Calculated properties

nickel silicide (NiSi) (Pnma), free-standing (010) slab, 0.67 nm thick,, 4 atomic layers, with 3.5 O atoms/nm² adsorbed in an ordered layer on the top face by PBEsol on rescaled r²SCAN geometries (remark: this method missed its lab check on elements' work functions) => work function Φ averaged over both faces 4.88 eV
CHC adlayer on the Co/Si-terminated CoSi<sub>2</sub>(110) surface, 1.21 nm² cell by rev-vdW-DF2 (remark: the surface itself rearranges; at best metastable in rev-vdW-DF2) => WF at 9.9 per nm² 3.59 eV, q<sub>Bader</sub> per adsorbate (average, 9.9 nm⁻²) -1.21 e
RhAl (Pm-3m), free-standing 1.05 nm thick (110) film, 5 atomic layers, with 8 H atoms/nm² adsorbed in an ordered layer on the top face by PBEsol on rescaled r²SCAN geometries (remark: this method missed its lab check on elements' work functions) => work function Φ averaged over both faces 4.91 eV
Mo(110) surface carrying 3.6 adsorbed bromine atoms per nm², with no termination before adsorption, 0.84 nm² cell by rev-vdW-DF2//r²SCAN+rVV10 (remark: r2SCAN+rVV10 missed its lab check on level shifts) => work function 4.46 eV, work function change upon surface modification -0.32 eV